Calculated properties

Crystal  Case  Method  Remark  Trap energy above the monoclinic HfO2 valence band, +2/0 transition [eV]  Trap energy above the monoclinic HfO2 valence band, 0/-2 transition [eV]
O vacancy decorated with 2 H atoms near the (001) interface of monoclinic HfO2 on amorphous SiO2  5.9 Å from interface 1 in m-HfO2  r²SCAN  one site in one model; its depth differs with its charge; the same calculation in HSE06 missed its lab check  3.30  4.50